Simulation summary

[DFT-LDA] rs-SrO (16-f.u. supercell, 4 Sr replaced with Be), one quasi-random cell, stress-free (remark: not checked against measurements): energy relative to 0.75 rock-salt SrO + 0.25 wurtzite BeO = 290.6 meV per formula unit